Calculated properties

Task: estimate the r2SCAN+rVV10 result for the (0001) face of β-Si3N4 (6.0 OH + 6.0 NH per nm²) after adsorption of 1.3 HF per nm² (cell area 1.50 nm²) (remark: a rebuilt layer, which a real surface needn't reach; the starting surface has a lower form).
Answer: mean Bader charge before the modification (surface N bonded to 1 H of the added atoms) -2.40 e, mean Bader charge after the modification (surface N bonded to 1 H of the added atoms) -1.99 e, mean length of the intact back bonds to Si before the modification (surface N bonded to 1 H of the added atoms) 1.716 Å and mean length of the intact back bonds to Si after the modification (surface N bonded to 1 H of the added atoms) 1.712 Å